DFT results

1. As2AuPdSr (100) surface (P4/nmm, #129), 4.5 Å thin film: DFT-r2SCAN average nearest-neighbor distance ⟨d_NN⟩ 2.633 Å, geometric slab thickness excluding atomic radii 2.726 Å, shortest interatomic distance 2.488 Å
2. chalcopyrite CuGaTe2, P atom occupying a Cu lattice site (PCu), substituted fraction x = 1/8: DFT-r2SCAN lattice constant a 6.073 Å, lattice constant c 12.03 Å, mean distance between the dopant and its 4 nearest neighbours 2.603 Å, relative variation of the volume per atom 1.502 %
3. Li8Pb3 (C2/m, #12): OFR2 (remark: doubtful: it includes the strain energy of another functional's geometry) heat of formation -0.4 eV atom⁻¹
4. clinohedrite (CaH2O5SiZn), Cl atom occupying an O lattice site (ClO) (site 5 of 5), substituted fraction x = 1/20: DFT-HSE06 calculated largest E_g near the Fermi energy 4.515 eV, calculated E_gap (HOMO-LUMO) 0.000 eV
5. AlInN2 (Pmm2, #25), Sc atom occupying an In lattice site (ScIn) (site 1 of 2), substituted fraction x = 1/12: DFT-r2SCAN substitutional energy -3.8 eV
6. InMg2PtSr (100) surface (I4mm, #107), 13.1 Å thin film: DFT-HSE06 (remark: doubtful: it includes the strain energy of another functional's geometry) E_surf 0.8 J/m^2
7. GeRu5Si4 (110) surface (P4/mmm, #123), 8.3 Å thin film: N12 vacuum work function 4.6 eV
8. Ge3O8Zn2, (100)-oriented slab, ca. 10 Å thick, in the ordered crystal's own setting, outermost Zn sites occupied by Mg: DFT-PBEsol electron affinity 2.6 eV
9. CuRh3Ti2 (10-10) surface (P-3m1, #164), 7.4 Å thin film: DFT-r2SCAN E_surf 2.4 J/m^2
10. Ag2BaIn4Pd (R-3m, #166): PET-MAD-S 1.6 (machine-learned potential) V/N 25 Å³/atom
11. Al2NbNi (I-4m2, #119), Cd atom occupying an Al lattice site (CdAl) (site 2 of 2), dopant: Cd, 10%: DFT-r2SCAN near-Fermi-level density of states (DOS, window half-width ≈ 0.4 eV) 0.704 states/eV per atom
12. Sc3Ir2Ga4 (C2/m): PET-MAD-S 1.6 (machine-learned potential) incompressibility 118 GPa
13. La5Mg6Sr (C2/m, #12): DFT-r2SCAN near-Fermi-level density of states (DOS, window half-width ≈ 0.4 eV) 0.996 states/eV per atom
14. C3Hf2V2 (C2/m, #12), Zr atom occupying a Hf lattice site (Zr_Hf), substituted fraction x = 1/10: vdW-DF3-opt2 (remark: doubtful: it includes the strain energy of another functional's geometry) substitutional energy 0.1 eV
15. CrS5SeTa2 (Cm, #8): rVV10 near-Fermi-level density of states (DOS, window half-width ≈ 0.2 eV) 0.476 states/eV per atom, spin polarization around the Fermi energy -91.68 %, G_VRH 25.43 GPa, Young's modulus (Voigt–Reuss–Hill average) 64.86 GPa, largest on-site spin moment 1.752 μB, isotropic Poisson ratio (VRH) 0.276
16. CoSn4 (100) surface (P4/nbm, #125), 9.3 Å thin film: SevenNet-0 (machine-learned potential) E_surf 0.6 J/m^2
17. SiTe (C2, #5), isolated sheet, 1 ML: HSEsol calculated minimum direct band gap 1.200 eV
18. InLa7 (Fm-3m, #225), Ga atom occupying an In lattice site (GaIn), substituted fraction x = 1/4: PET-MAD-S 1.6 (machine-learned potential) substitutional energy 0.5 eV
19. AlCaCu2 (10-10) surface (P6_3/mmc, #194), 10.9 Å thin film: DFT-PBEsol (remark: doubtful) near-Fermi-level density of states (DOS, window half-width ≈ 0.2 eV) 0.452 states/eV per atom
20. AlAsIn4Sb4 (Cm, #8): DFT-r2SCAN (remark: doubtful: the k-mesh, or the interpolation on it, may be too coarse) lattice constant a 7.804 Å, unit-cell parameter b 4.544 Å
21. Fe5Si3 (P6_3/mcm, #193), Ir atom occupying a Fe lattice site (IrFe) (8-fold site), substituted fraction x = 1/20: AM05 (remark: doubtful: it includes the strain energy of another functional's geometry) substitutional energy 0.8 eV
22. AsO3Sc (R3m, #160): SOGGA11 V/N 16 Å³/atom
23. TaTiW (11-20) surface (P3m1, #156), 6.8 Å thin film: vdW-DF (remark: doubtful: it includes the strain energy of another functional's geometry) E_surf 2.4 J/m^2
24. LaPtAuSi2 (P4/nmm): DFT-HSE06 near-Fermi-level density of states (DOS, window half-width ≈ 0.2 eV) 0.251 states/eV per atom